Computed values

r²SCAN gives an In atom (bonded to 5 O at 2.03 to 2.21 Å) in amorphous In-Ga-Zn oxide (In:Ga:Zn = 2:2:1) (defect-free, quenched sample 6) (remark: such values missed their lab check, which had only other elements; a learned potential made the glass) a C_Q(¹¹⁵In) of 333 MHz and a quadrupole asymmetry parameter η of 0.78.
r²SCAN predicts that an In atom (bonded to 5 O; 3.31 Å from the defect) at an O vacancy (charge +2; the missing O was bonded to 3 In and 1 Ga; nearest metals Ga at 2.1 Å, In at 2.4 Å, In at 2.6 Å, Ga at 3.2 Å and In at 3.3 Å) in amorphous In-Ga oxide (In:Ga = 2:1) (remark: such values missed their lab check, which had only other elements; a learned potential made the glass) has a C_Q(¹¹⁵In) of -296 MHz and a quadrupole asymmetry parameter η of 0.03.
r²SCAN gives an In atom (bonded to 6 O; 3.50 Å from the defect) at an O vacancy (charge 0; the missing O was bonded to 3 In and 1 Ga; nearest metals Ga at 1.6 Å, In at 1.8 Å, In at 2.4 Å, In at 2.7 Å and In at 3.4 Å) in amorphous indium gallium zinc oxide with an atomic ratio of In:Ga:Zn = 3:1:1 (remark: such values missed their lab check, which had only other elements; a learned potential made the glass) a C_Q(¹¹⁵In) of -249 MHz and a quadrupole asymmetry parameter η of 0.23.
r²SCAN gives an In atom (bonded to 5 O; 2.83 Å from the defect) at interstitial H (charge +1; as a hydroxyl; nearest metals Zn at 2.2 Å, Ga at 2.4 Å, Zn at 2.4 Å, In at 2.6 Å and In at 2.8 Å) in amorphous indium gallium zinc oxide with an atomic ratio of In:Ga:Zn = 2:1:1 (remark: such values missed their lab check, which had only other elements; a learned potential made the glass) a C_Q(¹¹⁵In) of -174 MHz and a quadrupole asymmetry parameter η of 0.30.
r2SCAN with semicore states gives an In atom (bonded to 6 O at 2.12 to 2.48 Å) in amorphous indium gallium zinc oxide with an atomic ratio of In:Ga:Zn = 5:1:3 (pristine structure from quench run 2) (remark: such values missed their lab check, which had only other elements; a learned potential made the glass) a C_Q(¹¹⁵In) of -173 MHz.
LAK on r2SCAN geometries gives an In atom (bonded to 6 O; 3.82 Å from the defect) at an O vacancy holding two H (charge 0; as two H on metals; the missing O was bonded to 1 In, 1 Ga and 1 Zn; nearest metals Ga at 1.9 Å, Zn at 2.3 Å, In at 2.5 Å, Ga at 2.8 Å and Ga at 3.1 Å) in InGaZnO₄ with an amorphous structure (remark: such values missed their lab check, which had only other elements; a learned potential made the glass; includes a lasting rearrangement of the glass) a C_Q(¹¹⁵In) of -116 MHz.
LAK on r2SCAN geometries gives an In atom (bonded to 5 O; 2.85 Å from the defect) at interstitial H (charge -1; as H on metal; nearest metals Ga at 1.6 Å, Zn at 2.5 Å, Ga at 2.7 Å, In at 2.9 Å and In at 3.3 Å) in amorphous indium gallium zinc oxide with an atomic ratio of In:Ga:Zn = 1:4:1 (remark: such values missed their lab check, which had only other elements; a learned potential made the glass; usually not the lowest form at this charge) a C_Q(¹¹⁵In) of -154 MHz.
LAK on r2SCAN geometries predicts that an In atom (bonded to 6 O at 2.11 to 2.32 Å) in amorphous indium gallium zinc oxide with an atomic ratio of In:Ga:Zn = 3:2:1 (pristine structure from quench run 2) (remark: such values missed their lab check, which had only other elements; a learned potential made the glass) has a C_Q(¹¹⁵In) of 210 MHz.
LAK on r2SCAN geometries gives an In atom (bonded to 4 O; 3.83 Å from the defect) at interstitial H (charge +1; as a hydroxyl; nearest metals Zn at 2.2 Å, In at 2.6 Å, In at 2.7 Å, In at 2.8 Å and In at 2.9 Å) in amorphous indium gallium zinc oxide with an atomic ratio of In:Ga:Zn = 10:1:1 (remark: such values missed their lab check, which had only other elements; a learned potential made the glass) a C_Q(¹¹⁵In) of -141 MHz.
HSE06 on r2SCAN geometries gives an In atom (bonded to 5 O; to 6 O without the defect; 2.04 Å from the defect) at an O vacancy holding one H (charge -1; as H on metal; the missing O was bonded to 1 In and 2 Ga; nearest metals Ga at 1.7 Å, Ga at 1.9 Å, In at 2.0 Å, In at 3.2 Å and Ga at 3.2 Å) in amorphous indium gallium oxide with an atomic In:Ga ratio of 3:1 (remark: such values missed their lab check, which had only other elements; a learned potential made the glass; it may ionize in a larger cell; metals trap two of the electrons, and in HSE06 such forms are almost never as stable as charge +1; the sign means little, as η is near 1) a C_Q(¹¹⁵In) of 122 MHz.
HSE06 on r2SCAN geometries gives an In atom (bonded to 5 O and 1 H; to 6 O without the defect; 1.96 Å from the defect) at interstitial H (charge -1; as H on metal; nearest metals In at 1.9 Å, In at 2.0 Å, Ga at 2.6 Å, In at 2.9 Å and Ga at 3.4 Å) in amorphous indium gallium oxide with an atomic In:Ga ratio of 1:1 (remark: such values missed their lab check, which had only other elements; a learned potential made the glass; usually not the lowest form at this charge; includes a lasting rearrangement of the glass) a C_Q(¹¹⁵In) of 142 MHz.
HSE06 on r2SCAN geometries predicts that an In atom (bonded to 6 O at 2.14 to 2.34 Å) in amorphous indium gallium zinc oxide with an atomic ratio of In:Ga:Zn = 4:2:3 (pristine structure from quench run 5) (remark: such values missed their lab check, which had only other elements; a learned potential made the glass) has a C_Q(¹¹⁵In) of -177 MHz.